First-principles data

Task: estimate the RPBE on rescaled r2SCAN geometries result for a free-standing 0.49 nm diameter [001] nanowire of Ta2Si (I4/mcm) (6 atoms per repeat, as Ta4Si2, 300 K, current along the wire) (remark: not checked against measurements; very sensitive to the Fermi level; run without spin, though it may be magnetic).
Answer: G_ball 0.973 G₀, area-normalized ballistic conductance 0.389 ×10¹⁵ S/m², (G_bal/A)/(G_bal/A)_bulk 0.783 and σ/σ_bulk in the constant relaxation time approximation with τ = τ_bulk 0.453

Q: What does RPBE on rescaled r2SCAN geometries give for a free-standing [001] NW (diameter 1.27 nm) of titanium aluminide (#123) (indices of the four-atom cell, 32 atoms per repeat, as Al16Ti16, 300 K, current along the wire) (remark: not checked against measurements)?
A: The ballistic conductance for a Fermi level shift of -0.2 eV is 7.52 G₀, the ballistic conductance for a Fermi level shift of -0.1 eV is 8.40 G₀, the ballistic conductance for a Fermi level shift of +0.1 eV is 6.89 G₀ and the ballistic conductance for a Fermi level shift of +0.2 eV is 7.40 G₀.

Q: What does RPBE on rescaled r2SCAN geometries give for a free-standing 0.47 nm diameter [100] nanowire of Os2Al3 (I4/mmm) (4 atoms per repeat, as Al2Os2, 300 K, current along the wire) (remark: not checked against measurements; the relaxation wasn't fully converged)?
A: The G_ball is 3.03 G₀, the area-normalized ballistic conductance is 1.30 ×10¹⁵ S/m², the (G_bal/A)/(G_bal/A)_bulk is 2.43, the σ/σ_bulk in the constant relaxation time approximation with τ = τ_bulk is 2.88 and the G↑/(G↑ + G↓) in the ballistic limit (↑ = majority spin) is 34 %.

Q: What does PBEsol on rescaled r2SCAN geometries give for a free-standing 1.18 nm diameter [2-1-10] nanowire of TaSi2 (P6222) (36 atoms per repeat, as Ta12Si24, 300 K, current along the wire) (remark: not checked against measurements; partly reconstructed from the ideal cut)?
A: The G_ball is 2.83 G₀, the area-normalized ballistic conductance is 0.203 ×10¹⁵ S/m², the (G_bal/A)/(G_bal/A)_bulk is 0.544, the σ/σ_bulk in the constant relaxation time approximation with τ = τ_bulk is 0.229 and the G↑/(G↑ + G↓) in the ballistic limit (↑ = majority spin) is 56 %.

Task: estimate the r2SCAN meta-GGA result for a free-standing 1.24 nm diameter [100] nanowire of TaAs (I41md) (24 atoms per repeat, as Ta12As12, 300 K, current along the wire) (remark: not checked against measurements; partly reconstructed from the ideal cut; magnetic here, unlike the bulk, perhaps spuriously; another spin state competes; another spin state is nearly tied, and may conduct very differently).
Answer: G_ball 2.14 G₀, area-normalized ballistic conductance 0.137 ×10¹⁵ S/m², (G_bal/A)/(G_bal/A)_bulk 3.36, σ/σ_bulk in the constant relaxation time approximation with τ = τ_bulk 1.14 and G↑/(G↑ + G↓) in the ballistic limit (↑ = majority spin) 46 %

Q: What does PBEsol on rescaled r2SCAN geometries give for a free-standing [001] NW (diameter 1.54 nm) of hafnium disilicide (#63) (42 atoms per repeat, as Hf14Si28, 300 K, current along the wire) (remark: not checked against measurements; partly reconstructed from the ideal cut)?
A: The ballistic conductance for a Fermi level shift of -0.2 eV is 9.26 G₀, the ballistic conductance for a Fermi level shift of -0.1 eV is 7.07 G₀, the ballistic conductance for a Fermi level shift of +0.1 eV is 5.25 G₀ and the ballistic conductance for a Fermi level shift of +0.2 eV is 6.87 G₀.

Q: What does r2SCAN meta-GGA give for a free-standing [100] NW (diameter 2.1 nm) of PtAl (#198) (116 atoms per repeat, as Al58Pt58, 300 K, current along the wire) (remark: not checked against measurements; the k-mesh may miscount a channel)?
A: The G_ball is 8.38 G₀, the area-normalized ballistic conductance is 0.188 ×10¹⁵ S/m², the (G_bal/A)/(G_bal/A)_bulk is 0.931 and the σ/σ_bulk in the constant relaxation time approximation with τ = τ_bulk is 0.330.

Q: What does PBEsol + non-self-consistent spin-orbit coupling on rescaled r2SCAN geometries give for a free-standing 1.02 nm diameter [0001] nanowire of Ta2N (P-3m1) (30 atoms per repeat, as Ta20N10, 300 K, current along the wire) (remark: not checked against measurements; functionals differ widely on its moments; run without spin, though it may be magnetic)?
A: The ballistic conductance for a Fermi level shift of -0.2 eV is 3.07 G₀, the ballistic conductance for a Fermi level shift of -0.1 eV is 2.73 G₀, the ballistic conductance for a Fermi level shift of +0.1 eV is 2.08 G₀ and the ballistic conductance for a Fermi level shift of +0.2 eV is 2.14 G₀.

Task: estimate the PBEsol + non-self-consistent spin-orbit coupling on rescaled r2SCAN geometries result for a free-standing [100] NW (diameter 0.61 nm) of rhodium silicide (#62) (12 atoms per repeat, as Rh6Si6, 300 K, current along the wire) (remark: not checked against measurements; functionals differ widely on its moments).
Answer: ballistic conductance for a Fermi level shift of -0.2 eV 2.23 G₀, ballistic conductance for a Fermi level shift of -0.1 eV 1.34 G₀, ballistic conductance for a Fermi level shift of +0.1 eV 2.01 G₀ and ballistic conductance for a Fermi level shift of +0.2 eV 2.06 G₀

Task: estimate the PBEsol + non-self-consistent spin-orbit coupling on rescaled r2SCAN geometries result for a free-standing 0.87 nm diameter [2-1-10] nanowire of Pd2Si (P-62m) (27 atoms per repeat, as Pd18Si9, 300 K, current along the wire) (remark: not checked against measurements; partly reconstructed from the ideal cut; very sensitive to the Fermi level).
Answer: G_ball 3.15 G₀, area-normalized ballistic conductance 0.420 ×10¹⁵ S/m², (G_bal/A)/(G_bal/A)_bulk 1.20 and σ/σ_bulk in the constant relaxation time approximation with τ = τ_bulk 0.985

Task: estimate the RPBE on rescaled r2SCAN geometries result for a free-standing [001] NW (diameter 0.48 nm) of titanium monosilicide (#62) (6 atoms per repeat, as Ti3Si3, 300 K, current along the wire) (remark: not checked against measurements; partly reconstructed from the ideal cut; functionals differ widely on its moments; very sensitive to the Fermi level; another spin state competes).
Answer: ballistic conductance for a Fermi level shift of +0.2 eV 1.33 G₀

Q: What does RPBE on rescaled r2SCAN geometries give for a free-standing [110] NW (diameter 0.56 nm) of zirconium trialuminide (#139) (D023 structure, 8 atoms per repeat, as Al6Zr2, 300 K, current along the wire) (remark: not checked against measurements; partly reconstructed from the ideal cut)?
A: The ballistic conductance for a Fermi level shift of -0.2 eV is 3.38 G₀, the ballistic conductance for a Fermi level shift of -0.1 eV is 2.58 G₀, the ballistic conductance for a Fermi level shift of +0.1 eV is 2.83 G₀ and the ballistic conductance for a Fermi level shift of +0.2 eV is 2.99 G₀.

Task: estimate the RPBE on rescaled r2SCAN geometries result for a free-standing [110] NW (diameter 0.79 nm) of Al3Hf (#139) (D022 structure, 16 atoms per repeat, as Al12Hf4, 300 K, current along the wire) (remark: not checked against measurements; very sensitive to the Fermi level; run without spin, though it may be magnetic).
Answer: ballistic conductance for a Fermi level shift of -0.2 eV 4.30 G₀, ballistic conductance for a Fermi level shift of -0.1 eV 3.37 G₀, ballistic conductance for a Fermi level shift of +0.1 eV 1.57 G₀ and ballistic conductance for a Fermi level shift of +0.2 eV 2.38 G₀

Task: estimate the PBEsol + non-self-consistent spin-orbit coupling on rescaled r2SCAN geometries result for a free-standing [100] NW (diameter 1.52 nm) of osmium monosilicide (#221) (42 atoms per repeat, as Os21Si21, 300 K, current along the wire) (remark: not checked against measurements).
Answer: ballistic conductance for a Fermi level shift of -0.2 eV 14.7 G₀, ballistic conductance for a Fermi level shift of -0.1 eV 14.8 G₀, ballistic conductance for a Fermi level shift of +0.1 eV 12.3 G₀ and ballistic conductance for a Fermi level shift of +0.2 eV 12.3 G₀

Q: What does r2SCAN meta-GGA give for a free-standing [110] NW (diameter 0.86 nm) of titanium trialuminide (#139) (D022 structure, 20 atoms per repeat, as Al15Ti5, 300 K, current along the wire) (remark: not checked against measurements; magnetic here, unlike the bulk, perhaps spuriously; a lower magnetic state may have been missed)?
A: The ballistic conductance for a Fermi level shift of -0.2 eV is 3.15 G₀, the ballistic conductance for a Fermi level shift of -0.1 eV is 3.26 G₀, the ballistic conductance for a Fermi level shift of +0.1 eV is 3.05 G₀ and the ballistic conductance for a Fermi level shift of +0.2 eV is 3.96 G₀.

Task: estimate the r2SCAN meta-GGA result for a free-standing [10-10] NW (diameter 0.65 nm) of Pt2Al3 (#164) (15 atoms per repeat, as Al9Pt6, 300 K, current along the wire) (remark: not checked against measurements; partly reconstructed from the ideal cut; very sensitive to the Fermi level).
Answer: G_ball 3.69 G₀, area-normalized ballistic conductance 0.873 ×10¹⁵ S/m², (G_bal/A)/(G_bal/A)_bulk 1.81 and σ/σ_bulk in the constant relaxation time approximation with τ = τ_bulk 0.917

Task: estimate the PBEsol on rescaled r2SCAN geometries result for a free-standing 0.43 nm diameter [0001] nanowire of WC (P-6m2) (4 atoms per repeat, as W2C2, 300 K, current along the wire) (remark: not checked against measurements; partly reconstructed from the ideal cut; a lower magnetic state may have been missed; another spin state competes).
Answer: ballistic conductance for a Fermi level shift of -0.2 eV 4.17 G₀, ballistic conductance for a Fermi level shift of -0.1 eV 3.26 G₀, ballistic conductance for a Fermi level shift of +0.1 eV 3.81 G₀ and ballistic conductance for a Fermi level shift of +0.2 eV 3.09 G₀

Task: estimate the PBEsol + non-self-consistent spin-orbit coupling on rescaled r2SCAN geometries result for a free-standing [111] NW (diameter 0.42 nm) of tantalum nitride (#225) (10 atoms per repeat, as Ta5N5, 300 K, current along the wire) (remark: not checked against measurements).
Answer: ballistic conductance for a Fermi level shift of -0.2 eV 0.632 G₀, ballistic conductance for a Fermi level shift of -0.1 eV 0.0336 G₀, ballistic conductance for a Fermi level shift of +0.1 eV 0.0214 G₀ and ballistic conductance for a Fermi level shift of +0.2 eV 0.510 G₀

Q: What does PBEsol + non-self-consistent spin-orbit coupling on rescaled r2SCAN geometries give for a free-standing [10-10] NW (diameter 0.48 nm) of rhenium (#194) (6 atoms per repeat, 300 K, current along the wire) (remark: not checked against measurements; functionals differ widely on its moments; very sensitive to the Fermi level)?
A: The G_ball is 1.08 G₀, the area-normalized ballistic conductance is 0.456 ×10¹⁵ S/m², the (G_bal/A)/(G_bal/A)_bulk is 0.468 and the σ/σ_bulk in the constant relaxation time approximation with τ = τ_bulk is 0.133.

Task: estimate the r2SCAN meta-GGA result for a free-standing [100] NW (diameter 1.03 nm) of zirconium nitride (#225) (32 atoms per repeat, as Zr16N16, 300 K, current along the wire) (remark: not checked against measurements).
Answer: ballistic conductance for a Fermi level shift of -0.2 eV 8.93 G₀, ballistic conductance for a Fermi level shift of -0.1 eV 9.02 G₀, ballistic conductance for a Fermi level shift of +0.1 eV 10.2 G₀ and ballistic conductance for a Fermi level shift of +0.2 eV 11.8 G₀

Task: estimate the PBEsol on rescaled r2SCAN geometries result for a free-standing [001] NW (diameter 0.95 nm) of platinum silicide (#62) (28 atoms per repeat, as Pt14Si14, 300 K, current along the wire) (remark: not checked against measurements; partly reconstructed from the ideal cut).
Answer: ballistic conductance for a Fermi level shift of -0.2 eV 1.83 G₀, ballistic conductance for a Fermi level shift of -0.1 eV 1.33 G₀, ballistic conductance for a Fermi level shift of +0.1 eV 2.90 G₀ and ballistic conductance for a Fermi level shift of +0.2 eV 1.78 G₀

Task: estimate the RPBE on rescaled r2SCAN geometries result for a free-standing [10-10] NW (diameter 0.56 nm) of Al3Ir (#194) (12 atoms per repeat, as Al9Ir3, 300 K, current along the wire) (remark: not checked against measurements; partly reconstructed from the ideal cut; gapped, so only thermal carriers conduct and the value is very unsure).
Answer: G_ball 0.186 G₀, area-normalized ballistic conductance 0.0568 ×10¹⁵ S/m², (G_bal/A)/(G_bal/A)_bulk 0.223 and σ/σ_bulk in the constant relaxation time approximation with τ = τ_bulk 0.0389

Task: estimate the PBEsol on rescaled r2SCAN geometries result for a free-standing [110] NW (diameter 1.07 nm) of purple plague (#225) (21 atoms per repeat, as Al14Au7, 300 K, current along the wire) (remark: not checked against measurements; partly reconstructed from the ideal cut).
Answer: G_ball 6.61 G₀, area-normalized ballistic conductance 0.575 ×10¹⁵ S/m², (G_bal/A)/(G_bal/A)_bulk 0.801 and σ/σ_bulk in the constant relaxation time approximation with τ = τ_bulk 0.548

Q: What does RPBE on rescaled r2SCAN geometries give for a free-standing [100] NW (diameter 0.58 nm) of platinum dialuminide (#225) (9 atoms per repeat, as Al6Pt3, 300 K, current along the wire) (remark: not checked against measurements)?
A: The ballistic conductance for a Fermi level shift of -0.2 eV is 2.01 G₀, the ballistic conductance for a Fermi level shift of -0.1 eV is 0.202 G₀, the ballistic conductance for a Fermi level shift of +0.1 eV is 0.379 G₀ and the ballistic conductance for a Fermi level shift of +0.2 eV is 1.90 G₀.

Task: estimate the r2SCAN meta-GGA result for a free-standing [001] NW (diameter 0.63 nm) of diplatinum silicide (#139) (12 atoms per repeat, as Pt8Si4, 300 K, current along the wire) (remark: not checked against measurements).
Answer: G_ball 2.49 G₀, area-normalized ballistic conductance 0.620 ×10¹⁵ S/m², (G_bal/A)/(G_bal/A)_bulk 0.624 and σ/σ_bulk in the constant relaxation time approximation with τ = τ_bulk 0.223

Q: What does r2SCAN meta-GGA give for a free-standing [100] NW (diameter 0.64 nm) of dinickel silicide (#62) (15 atoms per repeat, as Ni10Si5, 300 K, current along the wire) (remark: not checked against measurements; partly reconstructed from the ideal cut; magnetic here, unlike the bulk, perhaps spuriously; functionals differ widely on its moments)?
A: The G_ball is 1.92 G₀, the area-normalized ballistic conductance is 0.458 ×10¹⁵ S/m², the (G_bal/A)/(G_bal/A)_bulk is 0.674, the σ/σ_bulk in the constant relaxation time approximation with τ = τ_bulk is 0.453 and the G↑/(G↑ + G↓) in the ballistic limit (↑ = majority spin) is 57 %.

Task: estimate the PBEsol on rescaled r2SCAN geometries result for a free-standing [10-10] NW (diameter 1.03 nm) of Pd2Al3 (#164) (38 atoms per repeat, as Al22Pd16, 300 K, current along the wire) (remark: not checked against measurements).
Answer: G_ball 2.98 G₀, area-normalized ballistic conductance 0.281 ×10¹⁵ S/m², (G_bal/A)/(G_bal/A)_bulk 0.492 and σ/σ_bulk in the constant relaxation time approximation with τ = τ_bulk 0.196

Q: What does RPBE on rescaled r2SCAN geometries give for a free-standing [100] NW (diameter 1.52 nm) of ScAl (#221) (32 atoms per repeat, as Al16Sc16, 300 K, current along the wire) (remark: not checked against measurements)?
A: The ballistic conductance for a Fermi level shift of -0.2 eV is 9.28 G₀, the ballistic conductance for a Fermi level shift of -0.1 eV is 9.48 G₀, the ballistic conductance for a Fermi level shift of +0.1 eV is 10.6 G₀ and the ballistic conductance for a Fermi level shift of +0.2 eV is 9.95 G₀.

Q: What does PBEsol on rescaled r2SCAN geometries give for a free-standing 1.09 nm diameter [0001] nanowire of Cu2Al3 (P-3m1) (32 atoms per repeat, as Al19Cu13, 300 K, current along the wire) (remark: not checked against measurements)?
A: The G_ball is 5.80 G₀, the area-normalized ballistic conductance is 0.483 ×10¹⁵ S/m², the (G_bal/A)/(G_bal/A)_bulk is 0.844 and the σ/σ_bulk in the constant relaxation time approximation with τ = τ_bulk is 0.559.